DFT results

single Rh adatom at an A-type step on Rh(111) with 50% Ta in the edge row, at every other site by r²SCAN+rVV10 (remark: this method missed its lab check on metal adatoms; the slab's magnetism may be an artefact; the added element's arrangement is assumed) → atomic adsorption energy at the ascending step edge, relative to the free atom (negative if bound) -5.839 eV
gas-phase dissociative electron attachment e⁻ + WF6(PMe3) → WF6⁻ + PMe3 by B2GP-PLYP-D3(BJ)//ωB97X-D3(BJ) (remark: not checked against measurements) → reaction threshold energy from thermochemistry at 0 K -2.31 eV